Computed values

Task: estimate the HSE06 result for Ge5SSe2Te2 in R3m.
Answer: mean atomic volume 23.4 Å³ per atom

Task: estimate the r2SCAN result for V4CN in No. 164.
Answer: enthalpy of formation -0.82 eV/atom